[rev-vdW-DF2] Sn₂F₄ crystal, molecules joined by long bonds, space group C2/c, 4 formula units per primitive cell: average tin–fluorine bond length = 2.172 Å, shortest F···F contact between neighboring molecules = 2.73 Å, smallest intermolecular Sn–F separation = 2.32 Å